Calculated properties

We ran HSE06 on rubidium niobate in R3m, no. 160 and found that its lattice constant a is 5.774 Å, its lattice constant c is 7.120 Å, its density is 5.486 g/cm³, its mean distance to the nearest neighbour is 2.050 Å and its mean distance from Rb to its 12 nearest neighbours is 2.897 Å. When the trilithium niobate(100) surface in I4/mmm, no. 139 (film thickness 4.1 Å) is calculated with optB88-vdW (remark: doubtful: it includes the strain energy of another functional's geometry), the surface energy is 0.63 J/m2. When AlCu2Te4Zn in Fmm2 is calculated with r2SCAN-L, the density of states within about 0.4 eV of the Fermi level is 0.469 states/eV per atom. We ran HSE06 on the Ga$_{2}$BN$_{3}$(100) surface in Imm2, no. 44 (film thickness 4.4 Å) and found that its ionization energy is 6.04 eV.